formula & case & theory & remark & energy of the proposed path's top above the adsorbed reactant [eV] & energy of the proposed path's top relative to the gas-phase reactant [eV] \\
\hline
the reaction AlH3(N(CH3)3)* → AlH3* + N(CH3)3* on Al/Co-terminated CoAl(110) precovered with 6.6 CO per nm² & 0.91 nm² cell & r2SCAN+rVV10//rev-vdW-DF2 & the same calculation in rev-vdW-DF2 missed its lab check on clean surfaces' barriers; no saddle, and the path may rise further; the slab's lower magnetic state isn't used & 1.49 & -2.06 \\